DFT results

PtTe₅ [No. 65], at 1.5 GPa / rVV10 / density of states within about 0.2 eV of the Fermi level: 0.358 states/eV per atom
AlZnHf₄C₂ [No. 187] / revTPSS / density of states within about 0.2 eV of the Fermi level: 0.549 states/eV per atom